rev-vdW-DF2 predicts that WCl6 adsorbed on bare Cu(111) (coverage 1.14 per nm², intact) has a min. d(Cl–Cu), adsorbate Cl to surface Cu of 2.35 Å.